Calculated properties

A Zn atom (bonded to 4 O; to 5 O without the defect; 3.40 Å from the defect) at an O vacancy (charge 0; the missing O was bonded to 3 In; nearest metals In at 2.0 Å, In at 2.3 Å, In at 2.6 Å, Zn at 3.2 Å and Zn at 3.3 Å) in In-Zn-O in the amorphous phase (In:Zn at. ratio 1:1) was studied in LAK on r2SCAN geometries (remark: such values missed their lab check; a learned potential made the glass; it may ionize in a larger cell), where its C_Q(⁶⁷Zn) equals 42.9 MHz. diamond:Tl (Fd-3m host, 1.56% Tl occupancy of the C sites, 2.8×10²¹ dopants per cm³) (periodically doped with neutral impurities, r2SCAN cell parameters from before doping, excluding SOC) was studied in HSE06 on r2SCAN geometries (remark: not checked against measurements; the valence band edge is ill-defined), where its calculated band center of the lowest spin-minority impurity band in the band gap, measured from the valence band maximum equals 1.03 eV, its calculated lower band edge of the lowest impurity band in the minority-spin channel inside the gap, above the valence-band top equals 0.79 eV, its calculated E_IB,top − E_VBM for the lowest minority-spin in-gap impurity band equals 1.79 eV, its filling of the lowest minority-spin dopant-induced band in the energy gap equals 96 %, its fraction on Tl of the lowest minority-spin impurity band in the gap equals 29 % and its weight of the lowest minority-spin in-gap impurity band on the atoms neighboring Tl equals 38 %. gaseous Hf(vinyl)4 (name: tetravinylhafnium) was studied in binary-encounter-Bethe (BEB) theory on Hartree-Fock orbitals with an ωB97M-V threshold (remark: not checked against measurements), where its ionization rate constant K_iz for Maxwellian electrons at T_e = 2 eV equals 9.3e-16 m³/s. Within r2SCAN molecular dynamics, one impact of a neutral 15 eV Ar atom on bare Si0.5Ge0.5(100), with buckled dimers (p(2×2)) (incident along the normal, aimed at a point 0.1 Å from the middle of the widest gap between the top atoms, on a line that passes 0.51 Å from Ge 2.9 Å below the top and 1.52 Å from Ge 4.3 Å below the top, slab at 0 K, depths below the host's highest atom, negative above it) (remark: one trajectory, not a mean) is found to have an increase in potential energy at t = 227.3 fs of 5.50 eV and an increase in potential energy at t = 311.3 fs of 3.20 eV.